{"formula": "tetragonal Fe2LiNaP2", "sg": "P4mm", "xc": "DFT (PBEsol)", "ρ_calc [g/cc]": 3.824, "mean nearest-neighbour (NN) spacing [Å]": 2.388, "cell length a [Å]": 3.704, "lattice parameter c [Å]": 6.444, "average distance from the P site to its 4 nearest neighbors [Å]": 2.189}
{"formula": "tetragonal Pb2Th", "sg": "P4/nmm", "xc": "DFT (r2SCAN)", "ρ_calc [g/cc]": 11.45, "mean nearest-neighbour (NN) spacing [Å]": 3.244, "cell length a [Å]": 4.614, "lattice parameter c [Å]": 8.806, "mean first-shell distance ⟨R⟩ for the Pb site [Å]": 3.346}
{"formula": "In3Ag5O4", "sg": "P2", "xc": "DFT (r2SCAN)", "ρ_calc [g/cc]": 6.957, "mean nearest-neighbour (NN) spacing [Å]": 2.113, "cell length a [Å]": 4.691, "b-axis lattice constant [Å]": 7.530, "lattice parameter c [Å]": 6.415, "cell angle beta (conventional cell) [°]": 93.08}
{"formula": "orthorhombic GeRuSe4", "sg": "Cmmm", "xc": "DFT (PBE)", "ρ_calc [g/cc]": 6.002, "mean nearest-neighbour (NN) spacing [Å]": 2.504, "cell length a [Å]": 8.279, "b-axis lattice constant [Å]": 8.287, "lattice parameter c [Å]": 3.949, "average distance from the Ge site to its 6 nearest neighbors [Å]": 2.587}
{"formula": "Heusler InAg2La", "case": "+1.5% biaxial strain in the (110) plane", "xc": "DFT (PBE)", "ρ_calc [g/cc]": 8.071, "mean nearest-neighbour (NN) spacing [Å]": 3.109, "min. La–1NN distance [Å]": 3.149, "distance from lanthanum to the furthest atom in its first coordination sphere [Å]": 3.161, "ε_⊥ (normal to the (110) plane) [%]": -1.585}
{"formula": "face-centered cubic Ti", "xc": "DFT (PBEsol)", "ρ_calc [g/cc]": 4.763, "mean nearest-neighbour (NN) spacing [Å]": 2.868, "cell length a [Å]": 4.057, "d_min(Ti–any atom) [Å]": 2.868, "experimental value": "Ti (fcc, Fm-3m): a = 4.116 Å (film, nanostructure, nanocrystalline, ECR plasma sputtered on NaCl, X-ray and electron diffraction); Ti (hcp, P63/mmc): density 4.507 g/cm³ (293 K)"}
{"formula": "rhombohedral Co8TaTi3", "sg": "R3m", "xc": "DFT (PBEsol)", "ρ_calc [g/cc]": 9.333, "mean nearest-neighbour (NN) spacing [Å]": 2.439, "cell length a [Å]": 4.644, "lattice parameter c [Å]": 22.75, "average distance from the Ta site to its 16 nearest neighbors [Å]": 2.760}
{"formula": "monoclinic NiMoSi2", "sg": "P21", "xc": "DFT (PBEsol)", "ρ_calc [g/cc]": 6.828, "mean nearest-neighbour (NN) spacing [Å]": 2.369, "cell length a [Å]": 4.707, "b-axis lattice constant [Å]": 4.615, "lattice parameter c [Å]": 4.720, "cell angle beta (conventional cell) [°]": 90.04}
{"formula": "trigonal SnSSe", "sg": "P3m1", "case": "P3m1 order with 40% unlike pairs", "xc": "PBE+D3(BJ)", "ρ_calc [g/cc]": 5.315, "mean nearest-neighbour (NN) spacing [Å]": 2.645, "cell length a [Å]": 3.749, "lattice parameter c [Å]": 29.48}
{"formula": "monoclinic MgP2TiTe6", "sg": "C2", "xc": "PBE+D3(BJ)", "remark": "not the ground state", "ρ_calc [g/cc]": 5.351, "mean nearest-neighbour (NN) spacing [Å]": 2.528, "cell length a [Å]": 6.844, "b-axis lattice constant [Å]": 11.87, "lattice parameter c [Å]": 7.234, "cell angle beta (conventional cell) [°]": 108.1}
{"formula": "tetragonal SnPbSr2F8", "sg": "P4mm", "xc": "PBE+D3(BJ)", "ρ_calc [g/cc]": 5.528, "mean nearest-neighbour (NN) spacing [Å]": 2.305, "cell length a [Å]": 4.401, "lattice parameter c [Å]": 10.13, "mean first-shell distance ⟨R⟩ for the Sr site [Å]": 2.757}
{"formula": "cubic TaPb2AlO6", "sg": "Fm-3m", "xc": "DFT (r2SCAN)", "ρ_calc [g/cc]": 9.864, "mean nearest-neighbour (NN) spacing [Å]": 2.105, "cell length a [Å]": 7.850, "average distance from the Al site to its 6 nearest neighbors [Å]": 1.929}